Simulation summary

| Crystal | Space group | Case | Functional | Result |
|---|---|---|---|---|
| 2H delafossite CuAlO2 | - | point defect Pd_{Al}, 1-in-8 replacement | r²SCAN | calculated widest gap in the density of states around E_F 0.201 eV; calculated energy gap between occupied and unoccupied states 0.000 eV |
| Pd2AgSn | Fm-3m | (110)-oriented surface, 4.5 Å thick | HSE12 | calculated bandgap energy 0.00 eV |
| SiO2 | P-1 | point defect Pt_{Si} (site 1 of 2), 1-in-12 replacement | DD-RSH-CAM | calculated energy gap between occupied and unoccupied states 4.994 eV; net spin magnetic moment per cell 2 μB; maximum local spin moment 0.989 μB |
| Hf2AlC MAX phase | P63/mmc | - | PBEsol | lowest ω_opt(Γ) (< 0 if imaginary) 53.19 cm^-1 |